DFT results

When 2H-MoSe2 (P63/mmc) with Br on 1.56% of the Se sites (5.0×10²⁰ cm⁻³) (bulk layered crystal, periodic array of neutral dopants, at the undoped r2SCAN+rVV10 lattice, no spin-orbit coupling) is calculated with r2SCAN on r2SCAN+rVV10 geometries (remark: not checked against measurements), the spectral weight kept by the unfolded band (at the Fermi surface) is 60 %, the share of the band on Br (at the Fermi surface) is 3.3 % and the share of the band on the replaced atom before doping (at the Fermi surface) is 0.3 %. When SiGe (F-43m) with Bi on 1.56% of the Ge sites (3.7×10²⁰ cm⁻³) (ordered alloy, periodic array of neutral dopants, at the undoped r2SCAN lattice, no spin-orbit coupling) is calculated with TASK on r2SCAN geometries (remark: not checked against measurements), the spectral weight kept by the unfolded band (at the Fermi surface) is 67 %, the share of the band on Bi (at the Fermi surface) is 8.3 % and the share of the band on the replaced atom before doping (at the Fermi surface) is 0.8 %.